LaMnP2Rh (space group I-4m2) / DFT (r2SCAN) / resistivity–mean free path product along the worst axis: 41.5 ×10⁻¹⁶ Ω m²
Au5Cu (space group Cmmm) / DFT (r2SCAN) / resistivity–mean free path product along the worst axis: 10.1 ×10⁻¹⁶ Ω m²
Cu2Si2Th (space group I4/mmm) / DFT (r2SCAN) / resistivity–mean free path product along the worst axis: 28.4 ×10⁻¹⁶ Ω m²
La8Ge5P (space group I-4) / DFT (r2SCAN) / resistivity–mean free path product along the worst axis: 64.6 ×10⁻¹⁶ Ω m²
In4RhYb (space group Pmma) / DFT (r2SCAN) / resistivity–mean free path product along the worst axis: 29.0 ×10⁻¹⁶ Ω m²
La8IrGa2 (space group C2/m) / DFT (r2SCAN) / resistivity–mean free path product along the worst axis: 32.9 ×10⁻¹⁶ Ω m²
LiRu3Ta2 (space group P4/mmm) / DFT (r2SCAN) / resistivity–mean free path product along the worst axis: 18.3 ×10⁻¹⁶ Ω m²
Ba2Pt3RhSb4 (space group P-4m2) / DFT (r2SCAN) / resistivity–mean free path product along the worst axis: 70.7 ×10⁻¹⁶ Ω m²
Ba4Mg5Y (space group P4/mmm) / DFT (r2SCAN) / resistivity–mean free path product along the worst axis: 36.2 ×10⁻¹⁶ Ω m² / degree of spin polarization of the current: -2 %
Y4Cu2AuSb8 (space group I-42m) / DFT (r2SCAN) / resistivity–mean free path product along the worst axis: 38.0 ×10⁻¹⁶ Ω m²
Al2Ga9Y3 (space group Immm) / DFT (r2SCAN) / resistivity–mean free path product along the worst axis: 27.9 ×10⁻¹⁶ Ω m²
AlCu2InPt2Ti2 (space group P-4m2) / DFT (r2SCAN) / resistivity–mean free path product along the worst axis: 31.5 ×10⁻¹⁶ Ω m²
Ga2Rh2Sr (space group P4/nmm) / DFT (r2SCAN) / resistivity–mean free path product along the worst axis: 41.9 ×10⁻¹⁶ Ω m²
CuNi7Pt2 (space group P-1) / DFT (r2SCAN) / resistivity–mean free path product along the worst axis: 11.5 ×10⁻¹⁶ Ω m² / degree of spin polarization of the current: 68 %
AuNbPd (space group Pnma) / DFT (r2SCAN) / resistivity–mean free path product along the worst axis: 24.5 ×10⁻¹⁶ Ω m²
CuGa2S3Se (space group P1) / DFT (r2SCAN) / resistivity–mean free path product along the worst axis: 51.9 ×10⁻¹⁶ Ω m² / degree of spin polarization of the current: -76 %
La2Co3IrAs4 (space group P-4m2) / DFT (r2SCAN) / resistivity–mean free path product along the worst axis: 38.4 ×10⁻¹⁶ Ω m²
Bi2P2Pt7Zn (space group I4/mmm) / DFT (r2SCAN) / resistivity–mean free path product along the worst axis: 24.9 ×10⁻¹⁶ Ω m²
SrPd3Si2 (space group P6/mmm) / DFT (r2SCAN) / resistivity–mean free path product along the worst axis: 18.5 ×10⁻¹⁶ Ω m²
OSc2Si2Y2 (space group I4/mmm) / DFT (r2SCAN) / resistivity–mean free path product along the worst axis: 36.3 ×10⁻¹⁶ Ω m² / degree of spin polarization of the current: 43 %
Ge2PtSm (space group Immm) / DFT (r2SCAN) / resistivity–mean free path product along the worst axis: 43.1 ×10⁻¹⁶ Ω m²
BaIn12Pd6 (space group R-3m) / DFT (r2SCAN) / resistivity–mean free path product along the worst axis: 23.9 ×10⁻¹⁶ Ω m²
Cu2La3Si4Zn2 (space group Immm) / DFT (r2SCAN) / resistivity–mean free path product along the worst axis: 36.2 ×10⁻¹⁶ Ω m² / degree of spin polarization of the current: 15 %
As8NiRu3 (space group P2/m) / DFT (r2SCAN) / resistivity–mean free path product along the worst axis: 49.8 ×10⁻¹⁶ Ω m²